First-principles data

formula  symmetry  system  method  band gap of the bands used, in HSE06 with spin-orbit coupling [eV]
RbLaS4  P4/nbm, no. 125  -  r²SCAN's bands fitted to HSE06's (with spin-orbit coupling)  2.31
ordered MgTe0.8S0.2  I-4, no. 82  temperature: 900, bands: hse06, carriers: electrons, doping: 19  r²SCAN's bands fitted to HSE06's (with spin-orbit coupling)  3.05
Mg2InSbN4  Pc  temperature: 900, bands: hse06, carriers: electrons, doping: 19  r²SCAN's bands fitted to HSE06's (with spin-orbit coupling)  2.34
Cs2SnSe3  C2/m, no. 12  -  r²SCAN's bands fitted to HSE06's (with spin-orbit coupling)  2.75
tetragonal LiBO2  -  -  r²SCAN's bands fitted to HSE06's (with spin-orbit coupling)  9.20
Mg2HgZn2Se5  I-4m2, no. 119  -  r²SCAN's bands fitted to HSE06's (with spin-orbit coupling)  1.81
Zn2SnSiAs4  I-4, no. 82  -  r²SCAN's bands fitted to HSE06's (with spin-orbit coupling)  1.31
LaGaTe2  P21/m  -  r²SCAN's bands fitted to HSE06's (with spin-orbit coupling)  1.46
ordered Sr0.5Ca0.5O2  C2, no. 5  -  r²SCAN's bands fitted to HSE06's (with spin-orbit coupling)  5.08
ReTeSe  F-43m, no. 216  -  r²SCAN's bands fitted to HSE06's (with spin-orbit coupling)  0.41
stannite CuZn2InSe4  -  -  r²SCAN's bands fitted to HSE06's (with spin-orbit coupling)  1.37
Rb2HgSnTe4  I-42m, no. 121  -  r²SCAN's bands fitted to HSE06's (with spin-orbit coupling)  1.08
IrSbTe  P2_13, no. 198  -  r²SCAN's bands fitted to HSE06's (with spin-orbit coupling)  1.22
Cu2CdSiSeS3  Pmn2_1, no. 31  temperature: 600, bands: hse06, carriers: electrons, doping: 19  r²SCAN's bands fitted to HSE06's (with spin-orbit coupling)  2.07
ordered Mg0.75Zn0.25S  P-43m, no. 215  -  r²SCAN's bands fitted to HSE06's (with spin-orbit coupling)  4.09
SbSe2  Cmc2_1, no. 36  -  r²SCAN's bands fitted to HSE06's (with spin-orbit coupling)  0.70